Calculated properties

the COOH adsorbate on the Co/Si-terminated CoSi₂(110) facet was studied in rev-vdW-DF2, where its net Bader charge on the adsorbate equals -0.71 e, its work function change on adsorption (one adsorbate per 1.21 nm²) equals -0.13 eV and its highest harmonic wavenumber of the adsorbate equals 3609 cm-1.
adsorbed CH₂CHCHC on Ir(211) was studied in rev-vdW-DF2, where its net Bader charge on the adsorbate equals -0.39 e, its work function change on adsorption (one adsorbate per 1.09 nm²) equals -0.67 eV and its highest harmonic wavenumber of the adsorbate equals 3068 cm-1.
Within rev-vdW-DF2, MeCp adsorbed on Si-terminated ZrSi2(021) (axes c < a < b) is found to have a net Bader charge on the adsorbate of -0.64 e, a work function change on adsorption (one adsorbate per 0.92 nm²) of -0.65 eV and a highest harmonic wavenumber of the adsorbate of 3120 cm-1.
adsorbed Ru(PF₃)₄ on Ru(0001) was studied in rev-vdW-DF2 (remark: some starts fell apart, so it may be short-lived), where its net Bader charge on the adsorbate equals -0.55 e, its work function change on adsorption (one adsorbate per 1.59 nm²) equals 0.16 eV and its highest harmonic wavenumber of the adsorbate equals 864 cm-1.
Ti(C2H4)F3 adsorbed on Al-terminated Al3Ti(110) was studied in rev-vdW-DF2, where its net Bader charge on the adsorbate equals -2.57 e, its work function change on adsorption (one adsorbate per 1.4 nm²) equals 0.02 eV and its highest harmonic wavenumber of the adsorbate equals 2978 cm-1.
Within rev-vdW-DF2, adsorbed OC(O)CC(O)CO on Cu(111) (remark: some starts fell apart, so it may be short-lived) is found to have a net Bader charge on the adsorbate of -1.20 e, a work function change on adsorption (one adsorbate per 0.9 nm²) of 1.47 eV and a highest harmonic wavenumber of the adsorbate of 1771 cm-1.
Within rev-vdW-DF2, BN adsorbed on Ni-terminated δ-Ni2Si(100) (axes b < a < c) is found to have a net Bader charge on the adsorbate of -1.05 e, a work function change on adsorption (one adsorbate per 1.05 nm²) of 0.20 eV and a highest harmonic wavenumber of the adsorbate of 1343 cm-1.
Within rev-vdW-DF2, MoCp adsorbed on Mo/N-terminated β-Mo2N(001) is found to have a net Bader charge on the adsorbate of 0.25 e, a work function change on adsorption (one adsorbate per 1.08 nm²) of -0.25 eV and a highest harmonic wavenumber of the adsorbate of 3165 cm-1.
Within rev-vdW-DF2, Mo(CH3C(CH2)(CH3)N)((CH3)3CN)(N(CH3)2)2 adsorbed on Mo(111) is found to have a net Bader charge on the adsorbate of -2.30 e, a work function change on adsorption (one adsorbate per 1.55 nm²) of -1.01 eV and a highest harmonic wavenumber of the adsorbate of 3078 cm-1.
Within r²SCAN+rVV10, RuCp2 adsorbed on amorphous SiO2 with 4.1 OH per nm² (coverage 0.69 × 10¹⁴ cm⁻², molecular state) (remark: one small patch, and a learned potential made the glass; the surface is metastable, as it has a lower form) is found to have a net Bader charge on the adsorbate of 0.11 e and a vacuum level shift on adsorption of -0.31 eV.
SiH₄ on the (111) surface of rhodium precovered with 7.0 chlorine atoms per nm² (simulation cell of 1.01 nm² in the surface plane) was studied in rev-vdW-DF2 (remark: an adsorbed state may be short-lived; it may split as it lands), where its net Bader charge on the adsorbate equals 0.81 e, its work function change on adsorption equals 0.30 eV and its highest harmonic wavenumber of the adsorbate equals 2199 cm-1.
Within rev-vdW-DF2, an AlH(CH₃) adsorbate on Al-terminated RuAl(100) bearing 16.7 O atoms nm⁻² (simulation cell of 1.07 nm² in the surface plane) (remark: the surface itself rearranges; the layer rearranges into a lower form than its reference; an adsorbed state may be short-lived) is found to have a net Bader charge on the adsorbate of 0.90 e, a work function change on adsorption of -0.34 eV and a highest harmonic wavenumber of the adsorbate of 2997 cm-1.
a CH₃CCH₂ surface species on C54-TiSi₂(131) with Si and Ti in the outermost layer (axis lengths a < b < c) was studied in rev-vdW-DF2, where its net Bader charge on the adsorbate equals -1.61 e, its work function change on adsorption (one adsorbate per 1.11 nm²) equals -0.33 eV and its highest harmonic wavenumber of the adsorbate equals 2986 cm-1.
Within rev-vdW-DF2, SiFI₂* on the Si-terminated hexagonal MoSi₂(101̄1) surface (remark: an adsorbate has partly split) is found to have a net Bader charge on the adsorbate of -0.39 e, a work function change on adsorption (one adsorbate per 1.07 nm²) of 0.17 eV and a highest harmonic wavenumber of the adsorbate of 746 cm-1.
Within r²SCAN+rVV10, HCHO bound to hydroxylated monoclinic HfO₂(1̄11), areal OH densities: terminal 2.3/nm², bridging 2.3/nm² (coverage 0.76 × 10¹⁴ cm⁻², molecular state) (remark: a bond of the surface opens) is found to have a net Bader charge on the adsorbate of -0.14 e and a vacuum level shift on adsorption of 0.06 eV.
an adsorbed N atom on the Si-terminated IrSi(011) surface (axes b < a < c) was studied in rev-vdW-DF2, where its net Bader charge on the adsorbate equals -1.28 e, its work function change on adsorption (one adsorbate per 1.57 nm²) equals 0.05 eV and its highest harmonic wavenumber of the adsorbate equals 598 cm-1.